Computed values

We ran rev-vdW-DF2//r2SCAN+rVV10 on the reaction Mo(CO)4* → Mo(CO)4(g) at the added Mo atom (originally bonded to 4 Mo) on Mo(110) with an adatom (lateral cell area of 1.75 nm²) (remark: not checked against measurements; a state may be metastable) and found that its ΔE_des of the etch product is 6.10 eV.

When wurtzite AlN alloyed with In at 41.7% of the cation sites (zero stress, single Al28In20N48 SQS, homogeneous polarization switching via the nonpolar h-BN-like phase) is calculated with r2SCAN+rVV10 (remark: this method missed its lab check; real films switch at far lower fields), the intrinsic coercive field from max. dE/dP along the path, forward switching is 35.4 MV/cm and the intrinsic E_c from the steepest slope of the path (backward) is 35.9 MV/cm.

We ran CCSD(T)//ωB97X-D3(BJ) on gaseous GeBrI2 (name: bromodiiodogermyl radical) (remark: not checked against measurements) and found that its IE_v is 8.39 eV, its AIE is 7.70 eV and its electron affinity E(optimized neutral) − E(optimized anion) is 3.80 eV.

When the gas-phase reaction WF6 + Si(NH2)4 → W(NH2)F5 + SiF(NH2)3 (second reactant: a molecular model of an amino group; surface modeled: silicon nitride) is calculated with transition-state theory with Eckart tunneling on ωB97M-V//ωB97X-D3(BJ) (remark: not checked against measurements; part of the path wasn't followed, so the barrier may be higher), the log10 of the high-pressure-limit rate constant (cm³ molecule⁻¹ s⁻¹) at 100 °C is -20.0, the log10 of the high-pressure-limit rate constant (cm³ molecule⁻¹ s⁻¹) at 200 °C is -19.0, the log10 of the high-pressure-limit rate constant (cm³ molecule⁻¹ s⁻¹) at 300 °C is -18.4 and the log10 of the high-pressure-limit rate constant (cm³ molecule⁻¹ s⁻¹) at 400 °C is -17.9.

When Ti on C's site in C in Fd-3m (charge -1, spin 1/2, about D2d symmetry, nucleus: C with 4 C at 1.53 to 1.55 Å, 4.37 Å from the atom with the most spin, mean of 8 alike) is calculated with r2SCAN on HSE06 geometries (remark: in a test radical the isotropic part was over 25% off the all-electron value), the A_iso(¹³C) is 4.45 MHz and the axial component b of the carbon-13 hyperfine tensor (A∥ = a + 2b) is 0.25 MHz.

When a surface N atom (bonded to 3 Si; 2.1 Å below the surface's top heavy atom; one of 11 alike) of amorphous Si3N4 with 4.3 F and 4.3 NH per nm² is calculated with r2SCAN on r2SCAN+rVV10 geometries (remark: one small patch, and a learned potential made the glass; the surface is metastable, as it has a lower form), the Bader charge on N in the ground state is -2.30 e, the Q_Bader of N (final state, incl. core-hole charge) is -1.71 e and the highest minus lowest initial-state N 1s core-level shift (CLS) among like atoms is 1.02 eV.

When the 90-degree Shockley partial in AlSb in F-43m, cubic (Burgers vector 1/6⟨112⟩, line along ⟨110⟩, glide plane (111), core structure: glide set, with the double-period reconstruction, dipole array with cores 21 Å apart) is calculated with r2SCAN (remark: not checked against measurements), the minimum Al-Sb bond length at the Al core is 2.62 Å, the d_max(Al–Sb) at the Al core is 2.80 Å and the d(Al-Al) at the Al core is 2.60 Å.

We ran ωB97M-V//ωB97X-D3(BJ) on gaseous Zn(O2CH)2 (name: bis(formato)zinc) and found that its proportion of O 2p character in the vertically ionised molecular orbital is 93 %, its proportion of Zn 3d character in the vertically ionised molecular orbital is 5 % and its r_rms (ionized orbital, vertical ionization) is 2.2 Å.

When dissociation of adsorbed Ir(cyclo[C(CHCH3)CHCHCHCH]) into Ir* and cyclo[C(CHCH3)CHCHCHCH]* on Ir(211) is calculated with harmonic transition-state theory on r2SCAN+rVV10//rev-vdW-DF2 (remark: the same calculation in rev-vdW-DF2 missed its lab check on barriers; the saddle has no imaginary mode on a rigid slab), the log10(k_1/s⁻¹), forward step, T = 200 °C is 1.8, the log10(k_1/s⁻¹), forward step, T = 300 °C is 3.8, the log10(k_1/s⁻¹), forward step, T = 400 °C is 5.1 and the base-10 logarithm of the per-site reverse rate constant in s⁻¹ at 300 °C and unit coverages is 7.1.

We ran HSE06 ΔSCF on r2SCAN+rVV10 geometries on a Si atom (in SiH; bonded to H, and to 3 O of the surface) of reacted SiH2I2 (split into SiH (on O), H (on Al) and 2 × I (on Al)) on bare α-Al2O3(0001) (coverage 0.73 per nm²) (remark: not checked against measurements; other products may be lower) and found that its Si 2p3/2 core-level shift relative to Si bonded to 2 H and 2 I in gas-phase SiH2I2 is -1.41 eV.

When Mo_Co in CoSi(100) (Co/Si-terminated, site depth 0.1 Å) is calculated with rev-vdW-DF2 (remark: this method missed its lab check on pure metals), the energy change on moving the impurity to this site from an equivalent site 4.3 Å below the surface is -0.59 eV.

When B substituting for Si at the (131) twin boundary in C54 TiSi2 (1.37 solute atoms per nm², with a the shortest axis and c the longest) is calculated with PBEsol (remark: not checked against measurements), the segregation energy from the same sort of site in bulk TiSi2 (negative if bound) at the most stable site is -0.85 eV.

We ran ωB97M-V//ωB97X-D3(BJ) on the gas-phase dissociative electron attachment e⁻ + SiMe3(NHtBu) → SiMe3⁻ + NHtBu (remark: not checked against measurements) and found that its thermochemical threshold E_th(0 K) is 3.53 eV.

When the aqueous cleavage of the Si-O bond of Si(CH3)(OH)2-OSiH3 (a cluster model of a low-k organosilicate) by two HF (3 further explicit waters, etchant at 1 mol/L, its parts already together, associative path) is calculated with LC-ωPBE-D3(BJ)/SMD//B3LYP-D4 (remark: this method missed its lab check), the Gibbs energy of activation at 25 °C taken as the largest increase from the reactants or any preceding minimum is 70.8 kJ/mol and the log10(k_Eyring/s⁻¹) per bond at 25 °C with 1 mol/L pre-associated etchant is 0.4.

When polar orthorhombic (Pca21) Hf0.5Zr0.5O2 with Sc on 6.25% of the cation sites and F on 3.12% of the anion sites (stress-free, one quasi-random Hf15Zr15Sc2O62F2 cell) is calculated with HSE06 (remark: not checked against measurements), the calculated energy band gap (counting any defect levels) is 5.71 eV.

When glide on (111) with slip vector 1/2[1-10] in SiC in F-43m, cubic (shuffle-set slip, 2×10²⁰ conduction electrons per cubic centimeter) is calculated with r2SCAN (remark: not checked against measurements), the unstable stacking-fault energy, also relaxed sideways is 3800 mJ/m² and the normalised shear displacement at the peak of the γ-line, relaxed laterally and along the normal is 0.5.

We ran CCSD(T)//ωB97X-D3(BJ) on the gas-phase ion-pair dissociation e⁻ + RuS3 → RuS2⁺ (rearranged) + S⁻ + e⁻ (remark: not checked against measurements; some of this molecule's thresholds have a large triples correction) and found that its thermochemical threshold E_th(0 K) is 10.26 eV.

When the etch step (*O)3Si(OH) + HF(g) → (*O)2SiF(OH) + *OH (HF breaking the Si-O back bond, with a neighbouring group of the surface as the proton's relay) on amorphous SiO2 (4.1 OH/nm²) (1.45 nm² cell, Si site starting with 1.60, 1.63, 1.64 and 1.64 Å bonds to O) is calculated with r2SCAN+rVV10 (remark: one patch of a glass that a learned potential made; one site of one small amorphous model; the saddle covers only a later part of the step; the surface is metastable, as it has a lower form), the zero-point energy correction to the activation barrier, relative to the adsorbed state is -0.05 eV and the difference in zero-point vibrational energy between the transition state and the separated reactants is 0.03 eV.

When Pt(cod) adsorbed on Pt(111) (cod: 1,5-cyclooctadiene) is calculated with RPBE//rev-vdW-DF2 (remark: the same calculation in rev-vdW-DF2 missed its lab check), the formation energy relative to Pt(s), CH4(g) and H2(g) is 8.26 eV.

When the gas-phase reaction MgCpH → MgCp + H is calculated with PBE0-D3(BJ), the d(Mg-H) to the leaving ligand in the reactant is 1.696 Å, the sum of Wiberg-Mayer bond orders to the leaving ligand is 0.67, the relaxed force constant of the dissociating bond is 151 N/m, the q_Bader(leaving ligand) in the reactant is -0.75 e and the vertical electronic dissociation energy (unrelaxed fragments) is 290 kJ/mol.

We ran r2SCAN on interstitial Mo in wurtzite InN in P63mc and found that its nearest-neighbour Mo–N distance, charge state +5 is 1.95 Å.

We ran r2SCAN-D4/SMD//B3LYP-D4 with no outer waters and a literature proton hydration energy on the aqueous half-reaction [Co(C5H7O2)(H2O)4]²⁺ + e⁻ ⇌ [Co(C5H7O2)(H2O)4]⁺ (ligand, in any protonation state: acetylacetonate) (remark: the same calculation in ωB97M-V/SMD missed its lab check; the method's mean absolute error on like measurements is 0.26 V; a ligand is largely a radical, so the oxidation state is only formal) and found that its E°_red (vs. SHE) is 1.36 V.

We ran r2SCAN+rVV10 on an α-In2Se3-type monolayer of In2Se3 (at +2% biaxial strain, uniform polarization reversal at fixed lattice, starting with the fourfold metal below and sixfold above, s is the path length over all atoms) (remark: not checked against measurements) and found that its energy relative to the start at s = 2.01 Å is 58.7 meV per 5-atom cell, its energy relative to the start at s = 2.3 Å is 60.0 meV per 5-atom cell and its energy relative to the start at s = 2.55 Å is 60.6 meV per 5-atom cell.

When a pair made of titanium at the hafnium position and a vacancy on the oxygen sublattice in baddeleyite-type HfO2 (charge +1, spin 1/2, on the O site with 3 Hf at a mean 2.08 Å, about C1 symmetry, nucleus: O with 2 Hf at 2.00 to 2.10 Å and 1 Ti at 2.11 Å, 2.11 Å from the atom with the most spin) is calculated with r2SCAN on HSE06 geometries, the eQV_zz/h at the ¹⁷O nucleus is 1.84 MHz and the net unpaired spin inside the atomic Voronoi polyhedron is 0.022 electrons.

We ran PBEsol on r2SCAN+rVV10 geometries on a free-standing (0001) film of 3 cation layers cut from wurtzite (P63mc) GaN (2×2 cell, with 1 × (N³⁻ added on the positive face and N³⁻ taken off on the negative face) per 35 Å² cell) (remark: not checked against measurements; unsure, as the film's gap is nearly or fully closed in r2SCAN+rVV10) and found that its specific surface energy (mean of both faces) is 2.61 J/m², its E − E_bulk(wurtzite, P63mc) is 954.6 meV per cation and its vacuum level on the side the polarization points toward minus that on the opposite side is -0.72 eV.

We ran r2SCAN+rVV10 on antipolar orthorhombic (Pbca) Hf0.5Zr0.5O2 with Ga on 6.25% of the cation sites and compensating vacancies on 1.56% of the O sites (stress-free, one quasi-random Hf15Zr15Ga2O63 cell) and found that its crystal volume per cation-sublattice site is 33.07 Å3.

We ran r2SCAN on an O atom (bonded to 1 In and 2 Zn; 3.42 Å from the defect) at interstitial H (charge +1; as a hydroxyl; nearest metals Zn at 2.5 Å, Zn at 2.6 Å, In at 2.7 Å, In at 2.8 Å and Ga at 2.9 Å) in amorphous multicomponent oxide with In, Ga and Zn cations in a mole ratio of 1:1:2 (remark: not checked against measurements; a learned potential made the glass; includes a lasting rearrangement of the glass; without the cell's charged background, about 0.2 eV higher per unit of positive charge; with the core hole its sign may differ) and found that its initial-state contribution to the O 1s binding energy shift from the average over O atoms in the defect-free film is -0.28 eV and its initial-state O 1s core-level shift (CLS) from the same atom's binding energy in the pristine structure is -0.08 eV.

When wurtzite AlN alloyed with Lu at 33.3% of the cation sites ((0001) film, ε_xx = ε_yy = +3%, single SQS cell (Al32Lu16N48), single ferroelectric domain) is calculated with LDA (remark: not checked against measurements), the piezoelectric coefficient e33 is 3.25 C/m², the piezoelectric coefficient e31 is -0.75 C/m², the piezoelectric coefficient e15 is -0.13 C/m² and the e31,f is -3.20 C/m².

We ran r2SCAN+rVV10 on a rearranged form of fluorinated β-Ga2O3(010), with terminal F and bridging F, after adsorbing 5.8 HF per nm² (1.37 nm² cell) (remark: a rebuilt layer, which a real surface needn't reach) and found that its ⟨q_Bader⟩, added F, CN_Ga = 2 is -0.76 e and its average F-Ga distance for added F with 2 bonded Ga neighbors is 1.926 Å.

When one H2 molecule in Si28B24N54C8H10 model of amorphous SiBCN with 8 at.% hydrogen is calculated with rev-vdW-DF2 on r2SCAN+rVV10 geometries (remark: not checked against measurements; the glass is a bond-switching model; for the intact gas, which may also react with the glass), the median permeation barrier over 5 cells (highest point on the lowest-barrier path through the glass, relative to the free gas) is 0.43 eV and the overall diffusion barrier along the optimal minimum-energy path (MEP) through the glass, referenced to the lowest-energy site (5-cell median) is 0.60 eV.

When the fcc Cu(111) / D022 Al3Ti(112) junction (lower crystal first, 15:3 ratio of surface cells, max. strain 2.2%, 11° between close-packed directions of adjacent crystals) is calculated with RPBE (remark: the same calculation in r2SCAN missed its lab check; an idealized interface), the work of adhesion between bottom Cu and top Al3Ti is 2.19 J/m².

We ran harmonic transition-state theory on RPBE//rev-vdW-DF2 on CoI* dissociation to Co* and I* on the Si-terminated CoSi2(111) surface and found that its log10(k_1/s⁻¹), forward step, T = 200 °C is 7.9, its log10(k_1/s⁻¹), forward step, T = 300 °C is 8.6, its log10(k_1/s⁻¹), forward step, T = 400 °C is 9.1 and its base-10 logarithm of the per-site reverse rate constant in s⁻¹ at 300 °C and unit coverages is 8.6.